{"formula": "GaN (gallium mononitride)", "case": "Fe–Li complex (Fe(Ga)–Liᵢ), charge +1, spin 5/2, about Cs symmetry, nucleus: Ga with 4 N at 1.94 to 1.95 Å, 3.19 Å from the atom with the most spin", "xc": "DD-PBE0 on HSE06 geometries", "remark": "the isotropic part lacks core polarization", "isotropic hyperfine parameter a(⁶⁹Ga) [MHz]": 5.41, "axial hyperfine coupling constant b of ⁶⁹Ga (with A∥ = a + 2b) [MHz]": 1.15}
{"formula": "GaP (gallium monophosphide)", "case": "Ga-on-P antisite (GaP), charge -1, spin 1/2, about Cs symmetry, nucleus: Ga with 1 Ga at 2.36 Å and 3 P at 2.36 to 2.40 Å, 2.36 Å from the atom with the most spin, mean of 2 alike", "xc": "r2SCAN on HSE06 geometries", "remark": "the isotropic part lacks core polarization; in a test radical the isotropic part was over 25% off the all-electron value", "isotropic hyperfine parameter a(⁶⁹Ga) [MHz]": 73.5, "axial hyperfine coupling constant b of ⁶⁹Ga (with A∥ = a + 2b) [MHz]": 10.7}
{"formula": "monoclinic gallia", "case": "In–Li complex (InGa–LiGa), charge -1, spin 1/2, on the Ga site with 4 O at a mean 1.84 Å and the Ga site with 6 O at a mean 2.00 Å, about C1 symmetry, nucleus: Ga with 4 O at 1.78 to 1.88 Å, 3.23 Å from the atom with the most spin", "xc": "HSE06", "remark": "the isotropic part lacks core polarization", "isotropic hyperfine parameter a(⁶⁹Ga) [MHz]": -7.71, "axial hyperfine coupling constant b of ⁶⁹Ga (with A∥ = a + 2b) [MHz]": 0.45}